{"formula": "Na2Li2Mn2P2S", "sg": "I4mm", "case": "(103) surface", "xc": "DFT-r2SCAN", "surface energy σ [J/m²]": 0.63}